We ran r2SCAN on CoK<sub>2</sub>CsH<sub>6</sub> (space group R-3) and found that its electrons per atom (filled shells, H 1s) is 1.4 and its band centre from the valence band top (filled shells, H 1s) is -2.50 eV.

We ran r2SCAN on Co<sub>3</sub>S<sub>4</sub> (space group C2/m) and found that its electrons per atom (filled shells, Co 3d) is 7.8, its band centre from the Fermi level (filled shells, Co 3d) is -2.01 eV, its electrons per atom (filled shells, S 3p) is 4.4 and its band centre from the Fermi level (filled shells, S 3p) is -4.81 eV.

We ran r²SCAN+U+rVV10 on Mn<sub>2</sub>BrF<sub>3</sub> (space group P-3m1) and found that its electrons per atom (filled shells, Mn 3d) is 5.2, its band centre from the valence band top (filled shells, Mn 3d) is -2.38 eV, its electrons per atom (filled shells, Br 4p) is 5.6, its band centre from the valence band top (filled shells, Br 4p) is -2.10 eV, its electrons per atom (filled shells, F 2p) is 5.7 and its band centre from the valence band top (filled shells, F 2p) is -4.59 eV.

When FeAsP (space group Pmn2<sub>1</sub>) is calculated with r2SCAN, the electrons per atom (filled shells, P 3p) is 3.4 and the band centre from the valence band top (filled shells, P 3p) is -3.81 eV.

We ran r2SCAN on Cu<sub>4</sub>Mg<sub>7</sub>La<sub>3</sub> (space group C2/m) and found that its electrons per atom (filled shells, La 5d) is 2.9, its band centre from the Fermi level (filled shells, La 5d) is -1.68 eV, its electrons per atom (filled shells, La 4f) is 0.1, its band centre from the Fermi level (filled shells, La 4f) is -1.24 eV, its electrons per atom (filled shells, Cu 3d) is 9.8 and its band centre from the Fermi level (filled shells, Cu 3d) is -3.09 eV.

We ran r²SCAN+rVV10 on Ba2Rh3AgBi4 (space group P-4m2) and found that its electrons per atom (filled shells, Bi 6s) is 1.8, its band centre from the Fermi level (filled shells, Bi 6s) is -11.16 eV, its electrons per atom (filled shells, Bi 6p) is 3.6 and its band centre from the Fermi level (filled shells, Bi 6p) is -2.97 eV.

We ran r2SCAN on Nb<sub>2</sub>Zr<sub>6</sub>O<sub>17</sub> (space group C2) and found that its electrons per atom (filled shells, Zr 4d) is 1.7, its band centre from the valence band top (filled shells, Zr 4d) is -3.53 eV, its electrons per atom (filled shells, Nb 4d) is 2.4, its band centre from the valence band top (filled shells, Nb 4d) is -4.16 eV, its electrons per atom (filled shells, O 2p) is 4.9 and its band centre from the valence band top (filled shells, O 2p) is -2.59 eV.

When AgAsS2 (space group C2/c) is calculated with r2SCAN, the electrons per atom (filled shells, Ag 4d) is 9.8, the band centre from the valence band top (filled shells, Ag 4d) is -3.10 eV, the electrons per atom (filled shells, As 4s) is 1.8, the band centre from the valence band top (filled shells, As 4s) is -10.36 eV, the electrons per atom (filled shells, As 4p) is 2.7 and the electrons per atom (filled shells, S 3p) is 4.6.